Computed values

crystal; space group; system; method; remark; result
ZnGaInO4; P2/m, no. 10; N_O-Si_Ga pair, Ga and Zn ordered in rows, charge +1, spin 1/2, on the O site with 2 Ga and 2 Zn at a mean 2.03 Å, about C1 symmetry, nucleus: Zn with 3 O at 1.97 to 2.00 Å and 1 N at 2.04 Å, 2.04 Å from the atom with the most spin; DFT-HSE06; -; "C_Q(⁶⁷Zn) -7.50 MHz; asymmetry parameter η 0.74; spin-up minus spin-down electron count in the atom's Voronoi cell 0.002 electrons; spin-up minus spin-down s occupation in the atom's PAW sphere -0.005 electrons; p-orbital spin population in the atom's PAW sphere -0.005 electrons; atomic d spin population ρ_d (PAW sphere) 0.010 electrons"
self-trapped-hole peroxide state (q = +2) in a-In-Ga-Zn-O with In:Ga:Zn = 3:2:1; -; residing within a few Å of an O atom with states at the top of the valence band, original first shell: In at 2.01, 2.04 and 2.11 Å; HISS; "a learned potential made the glass; not checked against measurements, and a related check on crystals missed; a single hole may be bound too weakly; one site in one model"; effective correlation energy U -0.70 eV
the gas-phase dissociation ZnEt(nPr) → Zn(nPr) + C2H5; -; -; CCSD(T)//ωB97X-D3(BJ); not checked against measurements; ΔE_diss(0 K) 2.92 eV
OH-covered 4H-SiC (0001) face (one OH per topmost silicon atom); -; "Mo atom (in ClMoO2; bonded to 2 O and Cl, and to 3 O of the surface) of the adsorbed product of the step O-H* + MoO2Cl2 → O-MoO2Cl* + HCl, coverage 1.02 × 10¹⁴ cm⁻²"; r2SCAN on r2SCAN+rVV10 geometries; "an idealized termination; the product may have lower forms; less sure, as electrons probably drifted into a level that the hole pulls down"; "QTAIM charge of Mo in the presence of the core hole, including the hole's charge 2.34 e; extra electrons in the adsorbate's Bader volumes with the core hole relative to the ground state (overestimate of charge transfer) 0.46"
reaction Ru(EtCp)(dmpd)* → Ru(dmpd)* + (EtCp)* on Ru(0001) precovered with 10.1 H per nm²; -; 1.59 nm² cell, dmpd: 2,4-dimethylpentadienyl; RPBE//rev-vdW-DF2; "the layer rearranges into a higher form than its reference, and a lower one may exist; the search may have missed a lower arrangement of the layer; DFT didn't follow the whole path; the saddle is mainly another motion than the bond's breaking; the clean surface's value is doubtful"; change in transition-state energy from the clean surface, with both energies relative to the gas 0.79 eV
gas-phase dissociation TaCl2(OMe)⁻ → TaCl(OMe)⁻ + Cl; -; -; ωB97M-V//ωB97X-D3(BJ); "not checked against measurements; a ground state's spin is unsure"; 0 K dissociation energy 4.62 eV
polycrystalline C11b MoSi2 interconnect line with no liner; -; trench AR 2, 295 K, non-specular walls, grains one line-width long; LAK + a Boltzmann-Landauer line model; "not checked against measurements; some of the line model's inputs missed their lab checks; the grain boundaries' resistance may depend on the cell; the grain boundaries' resistance may not be converged"; "per-length wire resistance in a 8 nm wide trench 44400 Ω/μm; per-length wire resistance in a 10 nm wide trench 22900 Ω/μm; per-length wire resistance in a 15 nm wide trench 6920 Ω/μm; per-length wire resistance in a 20 nm wide trench 2970 Ω/μm; per-length wire resistance in a 50 nm wide trench 210 Ω/μm"
bare Cu(111); -; "MoCl5 adsorbed on a full inhibitor layer of acetic acid (bound by AcOH → C2H3O2* + ½ H2; 6.7 per nm²), less one molecule per cell,, 1.48 nm² cell, gas at 10 Pa"; transition-state theory on optB88-vdW//r2SCAN+rVV10; "not checked against measurements; it binds more strongly between the inhibitors; the adsorbed precursor is ionized, so this holds only at about one per cell; with estimated vibrations"; base-10 logarithm of the equilibrium fractional coverage of the intact adsorbate at 400 °C, without reactions -3.7
surface-fluorinated α-Al2O3(0001), 10.2 F nm⁻²; -; ligand transfer F* + Si(CH3)4 → CH3* + SiF(CH3)3, which hands CH3 to a top Al atom (originally bonded to 2 O and 2 F), surface unit cell of 1.37 nm²; ωB97M-V//r2SCAN+rVV10; "r2SCAN+rVV10 missed its lab check on barriers; a higher saddle may lie on the way; the starting site has a lower form"; "activation energy E_a, referenced to the adsorbed state 1.00 eV; saddle-point energy relative to the separated reactants 0.64 eV; reverse activation energy from the adsorbed products 1.48 eV; highest overall barrier between any state and a later state, with the desorption step counted 1.00 eV"
the aqueous equilibrium [Fe(CN)(H2O)5]⁺ + CN⁻ ⇌ [Fe(CN)2(H2O)4] + H2O; -; ligand, in any protonation state: cyanide; r2SCAN-D4/SMD//B3LYP-D4 with 12 explicit outer waters; "the same calculation in ωB97M-V/SMD missed its lab check; the method's mean absolute error on like measurements is 1.9 log units"; log10 K_assoc at T = 25 °C 6.3
a-SiO2 with an OH site density of 4.1 sites/nm²; -; "reaction Mo(CO)6 → Mo(CO)5* + CO at a full inhibitor layer of 1,3-dimethylimidazol-2-ylidene (bound by IMe + H* → C5H9N2*; 0.7 per nm²), 1.45 nm² surface unit cell, gas-phase pressure of 10 Pa"; transition-state theory on r2SCAN+rVV10; "not checked against measurements; an unconfirmed saddle; one patch of a glass that a learned potential made; the slab has a lower form; with estimated vibrations"; "base-10 logarithm of the per-site net rate in s⁻¹ at 150 °C, assuming no competing reactions -6.4; base-10 logarithm of the per-site net rate in s⁻¹ at 250 °C, assuming no competing reactions -5.2; base-10 logarithm of the per-site net rate in s⁻¹ at 350 °C, assuming no competing reactions -4.4"
β-Ga2O3; C2/m, no. 12; V_Ga defect, charge +1, spin 1, on the Ga site with 4 O at a mean 1.84 Å, about C1 symmetry, nucleus: O with 1 O at 1.31 Å and 1 Ga at 1.99 Å, 5.6 Å from the atom with the most spin; DD-PBE0 on HSE06 geometries; "a lower, rearranged state exists; the state is in doubt"; "isotropic hyperfine interaction with the oxygen-17 nucleus -20.2 MHz; axial component of the ¹⁷O hyperfine tensor, (A∥ − A_iso)/2 -34.6 MHz; ¹⁷O C_Q -13.8 MHz; spin-up minus spin-down electron count in the atom's Voronoi cell 0.386 electrons"
Σ57 (445)[1-10] symmetric tilt grain boundary in fcc Rh; -; -; RPBE; not checked against measurements; work of separation of the interface 2.88 J/m2
β-Ga2O3 (C2/m) with I on 2.78% of the O sites (1.6×10²¹ cm⁻³); -; periodic array of neutral dopants, site beside 3 Ga (1 of them tetrahedral), at the undoped r2SCAN lattice, no spin-orbit coupling; DFT-r2SCAN; "not checked against measurements; forms that distort the whole host were lower"; penetration of the Fermi level into the conduction band of the impurity-free host with as many electrons in a uniform positive background 1.364 eV
a-InGaZnO (In:Ga:Zn = 5:1:6); -; "O atom (of a hydroxyl; neighbours Ga at 2.05 Å (which has 5 O), Zn at 2.12 Å (5 O), In at 2.22 Å (5 O); H at 0.984 Å; 0.98 Å from the defect) at interstitial H (charge +1; as a hydroxyl; nearest metals Zn at 2.6 Å, Ga at 2.7 Å, Zn at 2.8 Å, Zn at 2.8 Å and In at 2.9 Å)"; LAK with a full core hole on r2SCAN geometries; "such values missed their lab check; a learned potential made the glass"; "ΔE_onset (O K-edge XAS, relative to the same atom without the defect) 2.55 eV; shift in the center of gravity of the O K-edge absorption relative to the same atom without the defect 0.92 eV"
free-standing (110) slab of tetragonal (P42/nmc) ZrO2 with 8 cation layers; -; indexing cell: 3.6 × 3.6 × 5.2 Å, surface substitution: O → 2 F, count on each face: 2 per 26 Å² cell; r2SCAN+rVV10; "not checked against measurements; it may have no barrier to the lower form; only metastable"; "relative change in interlayer spacing from the bulk value for cation layers 1 and 2 (layer 1 at the surface, mean of the two faces) 7.8 %; relative change in interlayer spacing from the bulk value for cation layers 2 and 3 (layer 1 at the surface, mean of the two faces) -2.0 %; relative change in interlayer spacing from the bulk value for cation layers 3 and 4 (layer 1 at the surface, mean of the two faces) 0.5 %; relative change in interlayer spacing from the bulk value for cation layers 4 and 5 (layer 1 at the surface, mean of the two faces) 0.0 %"
BaTiO3 crystallized in a perovskite lattice; -; (001) layer biaxially strained by -2%, P4mm space group; r2SCAN+rVV10; not checked against measurements; "Ti-site ECoN 5.2; maximum titanium offset with respect to its site in the ideal structure 0.20 angstrom; maximum oxygen offset with respect to its site in the ideal structure 0.04 angstrom"
aqueous conversion of [AsO2(C2H3O2)(OH)]⁻ (tetrahedral, singlet, ligand bound by 1 carboxyl O) to [As(C2H3O2)(OH)5]⁻ (octahedral, singlet, ligand bound by 1 carboxyl O); -; "balanced by liquid water; ligand, in any protonation state: acetate"; ωB97M-V/SMD//B3LYP-D4 with 12 explicit outer waters and a learned potential's vibrations; "not checked against measurements; unsure by about 10 kJ/mol; a species may have a lower form"; standard free energy change ΔG° at 25 °C 27.0 kJ mol⁻¹
a-InGaZnO (In:Ga:Zn = 4:2:3); -; "O atom (bonded to 1 In and 3 Zn; 3.33 Å from the defect) at interstitial H (charge -1; as a hydroxyl; nearest metals Zn at 2.3 Å, Zn at 2.5 Å, Zn at 2.7 Å, In at 2.7 Å and In at 2.8 Å)"; LAK on r2SCAN geometries; "such values missed their lab check; a learned potential made the glass; it may ionize in a larger cell; metals trap two of the electrons, and in HSE06 such forms are almost never as stable as charge +1; the sign means little, as η is near 1"; ¹⁷O quadrupolar coupling constant C_Q 2.63 MHz
W_Ru substitutional defect in amorphous Ru50Zr50; -; mean value over the sites sampled; RPBE on r2SCAN geometries; "not checked against measurements; a learned potential made the glass; some hops differ from the host atom's; sites were chosen for an easy hop of the host's atom"; binding energy of the solute–V_Ru pair at neighbouring sites (positive = bound) -0.38 eV
Ir2LaGe2; P4/nmm, no. 129; r²SCAN geometry; PBEsol + Boltzmann transport with a constant mean free path; "the same calculation in r2SCAN missed its lab check; a component's sign depends on the scattering that is assumed; so anisotropic that a polycrystal's value can lie far from the mean"; "ordinary R_H (B ∥ a, B → 0, 295 K) 4.51 ×10⁻¹⁰ m³/C; low-field ordinary Hall coefficient R_H at 295 K for B ∥ c 0.579 ×10⁻¹⁰ m³/C; 295 K ordinary Hall coeff. (low field, avg. over directions, − for electrons, + for holes) 3.20 ×10⁻¹⁰ m³/C"
Ga-substituted Al0.83Sc0.17N in the rocksalt structure (Ga cation-site fraction 8.33%); -; fully relaxed, single Al36Sc8Ga4N48 SQS; DFT-PBEsol; -; a-axis lattice constant 4.146 angstrom
a-InGaZnO (In:Ga:Zn = 3:1:2); -; "In atom (bonded to 5 O; 2.87 Å from the defect) at an O vacancy (charge +2; the missing O was bonded to 3 In and 1 Zn; nearest metals Zn at 1.9 Å, In at 1.9 Å, In at 2.6 Å, In at 2.9 Å and In at 3.0 Å)"; DFT-r2SCAN; "not checked against measurements; a learned potential made the glass; without the cell's charged background, about 0.2 eV higher per unit of positive charge; with the core hole its sign may differ"; "initial-state In 1s core-level binding energy shift relative to the In average in the defect-free film 0.14 eV; ΔE_B(In 1s, initial state) with respect to the same site in the defect-free cell -0.17 eV"
Si; Fd-3m, no. 227; ordered substitutional alloy with As occupying 1/32 of the Si sites, modeled as electrically neutral Si31As in a I-43m cell; DFT-PBEsol; -; average lattice parameter a referred to the host unit cell 5.435 angstrom